DFT results

| Compound | System | Functional | Remark | Result |
|---|---|---|---|---|
| amorphous Si3N4 with surface densities of 4.3 NH2 and 4.3 NH per nm² | bis(dimethylamino)dimethylsilane adsorbed, A = 1.16 nm² per cell | transition-state theory on ωB97M-V//r2SCAN+rVV10 | not checked against measurements; one patch of a glass that a learned potential made; the slab has a lower form | Arrhenius activation energy of molecular desorption (250 °C) 0.75 eV; log10 of the rate constant of molecular desorption in s⁻¹ (150 °C) 9.2; log10 of the rate constant of molecular desorption in s⁻¹ (250 °C) 11.0; log10 of the rate constant of molecular desorption in s⁻¹ (350 °C) 12.1; log10 of the rate constant of molecular desorption in s⁻¹ (450 °C) 12.9 |
| tetragonal perovskite lead titanate | Cu_i | G0W0@r2SCAN + r2SCAN relaxation energies | a lower state may be missing; less sure for a partly filled d or f shell; the host's gap is unsure; not converged with the cell's size; not checked against measurements | transition level above valence band (+3/+2) 0.56 eV; transition level above valence band (+2/+1) 1.98 eV |